DFT results

Compound	Space group	Method	Cell volume per atom [Å³/atom]
BGa4N2P3	R3m, No. 160	DFT-r2SCAN	15.5